Computed values

1. Hf2ZrS6 (space group P-3m1), (0001) in-plane biaxial strain of -0.75%: PBE+D3(BJ) a-axis length 3.583 Å, lattice constant c 17.27 Å, D_calc 5.538 g/cm^3, average nearest-neighbour interatomic distance 2.537 Å, d_min(Hf–first shell) 2.533 Å, longest Hf–neighbour distance in the first coordination sphere 2.533 Å
2. V2SiN2S2 (space group P-6m2): PBE (remark: without LO-TO splitting) highest-frequency Γ mode without LO–TO splitting 886 1/cm
3. KGeAsCl2 (space group P-6m2), P = 1.5 GPa: PBEsol N(E) within ~0.2 eV of E_F 1.082 states/eV per atom
4. Sr3Bi2O8 (space group R-3m), in the unit cell of Sr3V2O8: PBE0 calculated minimum direct energy gap 3.466 eV
5. Sn3Ge4Si3 (space group Cm), (100) biaxial strain, ε_∥ = +1.6%, ε_⊥ = 0: PBE E_strain 5.364 meV atom⁻¹, average in-plane normal stress (+ tensile, − compressive) 2.066 GPa
6. Mn2SbP4 (space group Pnma): PBE largest single-site spin moment (m_max) 1.620 Bohr magnetons
7. TlAg2PS4 (space group I-42m): PBEsol V/N 21.8 A^3/atom
8. YAlSc8Ga2N12 (space group C2/m): r²SCAN average nearest-neighbor distance at the 6-coordinate Al site 2.130 Å
9. Na2CaZrO4 (space group P1): PBEsol V/N 12.9 A^3/atom
10. ZrNbF6 (space group Fm-3m), +1% biaxial strain in the (111) plane: WC N(E) within ~0.2 eV of E_F 1.062 states/eV per atom
11. TaNi6Ge3Si3 (space group P-6m2): PET-OMat-S (machine-learned potential) Hill-averaged shear modulus G_H 74.44 GPa, E_Hill 194.0 GPa, C11 233.3 GPa, C12 117.2 GPa, C13 111.4 GPa, C33 351.3 GPa
12. spinel mercury thiochromite: PBEsol (remark: doubtful: it includes the strain energy of another functional's geometry) formation energy -0.59 eV per atom
13. TmNi6Te6Se2 (space group R-3): PBE V/N 20.9 A^3/atom
14. K5AgS3 (space group P-62m): PBE calculated minimum direct energy gap 1.212 eV
15. LiNiP2O7 (space group C2), (100) in-plane biaxial strain of -1.6%: HSEsol calculated band gap 1.67 eV
16. AuAg9InBi (space group Pm): PBEsol average nearest-neighbor distance at the 12-coordinate Bi site 3.003 Å